According to rev-vdW-DF2, dissociation of adsorbed CH3CH(CH3)NH into CH3CH(CH3)N* and H* on Si-terminated CoSi2(111) has a N-H separation at the saddle point for the dissociating bond of 1.61 Å, a rigid-slab imaginary frequency at the first-order saddle point, given as a positive number of 924 cm⁻¹, a total net Bader charge of the adsorbed species in the TS geometry of -1.18 e and a zero-point energy correction to the forward activation energy of -0.21 eV.
According to rev-vdW-DF2, the reaction MoO2(NH2)* → MoO2(NH)* + H* on Mo/N-terminated β-Mo2N(001) has a N-H separation at the saddle point for the dissociating bond of 1.44 Å, a rigid-slab imaginary frequency at the first-order saddle point, given as a positive number of 1257 cm⁻¹, a total net Bader charge of the adsorbed species in the TS geometry of -1.26 e and a zero-point energy correction to the forward activation energy of -0.23 eV.